formula  case  theory  remark  result
elementary step Ru(CH₂CHCHCH₂)(CO)₃* → Ru(CO)₃* + CH₂CHCHCH₂* on Ru(0001) at an O precoverage of 10.1 nm⁻²  1.59 nm² cell  optB88-vdW//rev-vdW-DF2  the same calculation in rev-vdW-DF2 missed its lab check on clean surfaces' barriers; the barrier may be too high, as the path starts above the reactants' lowest state; only an estimate, as no saddle converged  apparent activation energy relative to the gas-phase reactant -1.00 eV; difference in gas-referenced transition-state energy between the covered and clean surfaces (covered − clean) 2.72 eV
reaction Al(CH3)2Cl* → Al(CH3)Cl* + CH3* on Al-terminated RuAl(100) precovered with 2.5 Me-amd per nm²  1.61 nm² cell, Me-amd: N,N'-dimethylacetamidinate  r2SCAN+rVV10//rev-vdW-DF2  the same calculation in rev-vdW-DF2 missed its lab check on clean surfaces' barriers; the layer rearranges into a higher form than its reference, and a lower one may exist; any barrier to entering the layer is left out  apparent activation energy relative to the gas-phase reactant -0.61 eV